Simulation summary

## orthorhombic UO$_2$Br (space group Cmcm), +2.4% strain along [100], no Poisson relaxation
vdW-DF2 results
largest spin moment on one atom: 1.078 μB
energy relative to the unstrained cell: 11.44 meV/atom
uniaxial stress, positive in tension: 6.734 GPa

## triclinic MnCa$_2$N$_3$ (space group P-1)
BEEF-vdW results
largest spin moment on one atom: 0.830 μB

## monoclinic CdMnMg$_2$SeTe$_3$ (space group Pm), in the unit cell of Mg$_2$CdHgSeTe$_3$
rSCAN results
largest spin moment on one atom: 4.431 μB

## CrAsSe (space group Pca21), spins up-up-down-down
PBEsol results
largest spin moment on one atom: 2.832 μB
energy relative to the parallel start: 62.09 meV per Cr atom

## tetragonal Ge$_2$Cu$_3$ZnO$_6$ (space group P4mm)
HSE06 results
remark: doubtful
largest spin moment on one atom: 0.761 μB

## K2MnF5 (space group P4/mmm)
r2SCANh results
remark: not the ground state
largest spin moment on one atom: 3.755 μB

## trigonal BeMnSeTe (space group P3m1)
HSE06 results
largest spin moment on one atom: 4.510 μB

## rhombohedral Pb$_3$MnO$_8$ (space group R-3m)
LDA (VWN) results
largest spin moment on one atom: 2.573 μB

## Mn2NiO8 (space group P-3), spins up-up-down
PBEsol+SOC results
largest spin moment on one atom: 1.130 μB
largest orbital moment on one atom, in size: 0.114 μB
energy relative to the parallel start: -3.923 meV per Ni atom

## cubic AlCoMn$_2$ (space group F-43m)
N12 results
remark: doubtful
largest spin moment on one atom: 2.124 μB

## calcium yttrium ruthenium oxide (Ca₂YRuO₆) (space group C2/m), same cell size and shape as Ca₂ScRuO₆
r2SCAN results
largest spin moment on one atom: 2.079 μB

## Zr2Mn6B (space group Fm-3m), spins parallel
WC results
largest spin moment on one atom: 1.684 μB

## monoclinic Sn$_2$MnO$_2$Cl$_2$ (space group C2/m), up-up-down spin configuration
LDA results
largest spin moment on one atom: 4.154 μB
energy relative to the parallel start: -25.16 meV per Mn atom

## rhombohedral MnF$_6$ (space group R-3)
r2SCAN results
largest spin moment on one atom: 1.114 μB

## cubic perovskite MnCsCl$_3$
DD-RSH-CAM results
largest spin moment on one atom: 4.673 μB

## CrGaB2O6 (space group R-3), +1.5% uniaxial strain along [0001]
HSE06 results
largest spin moment on one atom: 2.884 μB